Crystal, Case, Method, Remark, Result
amorphous ternary oxide containing gallium and zinc in a mole ratio of 1 to 5, "Ga atom (bonded to 4 O at 1.83 to 1.90 Å) (the higher in coupling of 2 such), defect-free, quenched sample 2", r2SCAN with semicore states, such values missed their lab check; a learned potential made the glass, ⁷¹Ga NMR quadrupolar coupling parameter C_Q 11.4 MHz
the gas-phase reaction HCl → Cl + H, -, CCSD(T)//PBE0-D3(BJ), not checked against measurements, enthalpy of reaction at 298 K 426.8 kJ/mol